{"formula": "reaction intermediate for cleavage of the Hf–O bond in HfF3-OHf(OH)3 (HfO2 cluster model) by HF in aqueous solution", "case": "3 further explicit waters, etchant at 1 mol/L, a path on which the metal first binds the new group; at this point: with the bond whole and a new group other than water on the metal", "xc": "ωB97M-V/SMD//B3LYP-D4", "Wiberg index of the scissile Hf–O bond to the leaving group": 0.48, "q_IAO(central Hf) [e]": 1.89, "q_IAO(leaving O) [e]": -0.82}
{"formula": "first transition state in the aqueous cleavage of the Hf-O bond of HfF3-OSi(OH)3 (a cluster model of a silicate of Hf) by H2O2 (keeping its O-O bond)", "case": "3 further explicit waters, etchant at 1 mol/L, a path on which the metal first binds the new group; at this point: Hf-O forms", "xc": "ωB97M-V/SMD//B3LYP-D4", "WBI(Hf–O, forming)": 0.09}